Calculated properties

Rb2NaLiTe2 (Ibam) by r2SCAN+rVV10 shifted to the HSE06 gap → refractive index n along [100] at λ = 589 nm 2.18, n (E ∥ b, λ = 589 nm) 2.19, refractive index along the c axis at 589 nm 2.18
Cs2TaW3O12 (C2) by r2SCAN+U shifted to the HSE06 gap → n (E ∥ b, λ = 589 nm) 2.23, refractive index at 589 nm for light polarized at 15° to a 2.35, principal index of refraction at λ = 589 nm with vibration direction 50° from c 2.79
Fr4AgBr3 (Cmmm) by r2SCAN+rVV10 shifted to the HSE06 gap → refractive index n along [100] at λ = 589 nm 2.01, n (E ∥ b, λ = 589 nm) 2.00, refractive index along the c axis at 589 nm 2.09
BaLaON (R3m) by r2SCAN shifted to the HSE06 gap → ordinary refractive index at 589 nm 2.69, refractive index along the c axis at 589 nm 2.49